## TiN(111), with a full layer of O in the places of the next N, and H on one O in three, carrying the product of Ru(chd)(CO)3 → Ru(chd)(CO)2* + CO, reaction Ru(chd)(CO)2* + H2 → RuH(chd)(CO)2* + H* (with that H on an atom that held the fragment), 0.93 nm² cell
optB88-vdW//r²SCAN+rVV10 results
remark: not checked against measurements; other bonds change too
reaction energy (from the separated reactants to the adsorbed products): 0.41 eV

## W (110), bare, reaction MoF6 → MoF5* + F* at a full inhibitor layer of butylphosphonic acid (bound by BuPO3H2 → PC4H10O3* + ½ H2; 5.4 per nm²), 1.48 nm² cell, gas at 10 Pa
transition-state theory on optB88-vdW//r²SCAN+rVV10 results
remark: not checked against measurements; each molecule is taken to wait as the bound ion; from a constrained structure, not a true saddle; the adsorbed precursor is ionized, so this holds only at about one per cell; the inhibitors move aside, over an unknown barrier; the top may be a constrained point on the way into the layer; with estimated vibrations
log10 of the rate constant of the reaction from the adsorbed state in s⁻¹ (400 °C): -3.2